1. monoclinic Sn₃Ge₃Si [Cm], substitutional As impurity at the Sn site (As_Sn) (site 5 of 6), site fraction 1/18: HSE06 calculated energy gap between occupied and unoccupied states 0.000 eV